DFT results

crystal, symmetry, functional, result
KAg2(SeO3)2, "P-1, triclinic", r2SCAN shifted to the HSE06 gap, RI (long-wavelength limit) 2.71; high-frequency dielectric constant 7.33; index of refraction at 589 nm 1.80; optical anisotropy Δn in the long-wavelength limit 1.572; Δn(589 nm) 1.040; optical absorption edge at 1 μm⁻¹ (direct transitions only) 0.90 eV
Cs3DyY2Se6, C2/m, r2SCAN+rVV10, d_NN(Dy–Se) 2.88 angstrom; d_NN(Y–Se) 2.89 angstrom; d_NN(Cs–Se) 3.56 angstrom